compound	symmetry	theory	remark	result
MoZn₁₆Si₁₅N₃₂	P1, #1	r2SCANh	the magnetic order is undecided	largest atomic moment 0.96 μB; magnetisation 0.04 T
Hf₇RbN₈	R3̄m, #166	r²SCAN	-	surface energy of the lowest termination of the easiest face 0.29 J/m²; work function of the lowest termination of the easiest face 2.53 eV
W₂InCsO₈	P3̄m1, #164	r²SCAN	-	shear modulus 18 GPa; Young's modulus 44 GPa
Er2Pd2O7	Fd-3m	the study of doping limits (r2SCAN, against HSE06's band edges)	-	p-type doping limit above the valence-band top 0.51 eV